DFT results

Formula, Space group, System, Functional, Remark, Highest Γ-point phonon frequency [cm^-1]
tetragonal ordered In0.5Al0.5P, "P-4m2, no. 115", "-1.5% biaxial strain in the (001) plane, other dimensions held", PBEsol, without LO-TO splitting, 432
tetragonal ordered InP0.5As0.5, "P-4m2, no. 115", -, LAK, without LO-TO splitting, 292